## a shorted capacitor of polar (Pca21) Hf0.5Zr0.5O2 (001) between N-ended TiN(111) electrodes, 8 cation planes thick, ordered alloy, rock-salt TiN strained to fit the film, abrupt single-domain model, polarization counted from cubic fluorite, at the interface that the polarization points toward
r²SCAN+rVV10 results
remark: not checked against measurements; an electrode reconstructed; the film reconstructed here
distance from the film's outermost cations to the electrode's first plane: 2.14 Å
buckling of the electrode's first plane: 0.13 Å
Bader charge of the nearer half of the electrode: -3.41 e/nm²
mean Bader charge of the film's outermost O: -1.26 e
greatest height of the film's O beyond its outermost cations: 0.53 Å